Computed values

When triclinic Ge₄SeS₃ in P-1 is calculated with r²SCAN+rVV10, the mean Ge on-site force constant is 99 N/m, the mean Se on-site force constant is 110 N/m and the mean S on-site force constant is 108 N/m.
We ran r²SCAN+U on SrV2O5 in Pmmn and found that its mean Sr on-site force constant is 123 N/m, its mean V on-site force constant is 555 N/m and its mean O on-site force constant is 231 N/m.